Compound	Symmetry	Method	Mean atomic volume [Å^3/atom]
AlGa2As2Sb	#8	PET-OMat-S (machine-learned potential)	25.7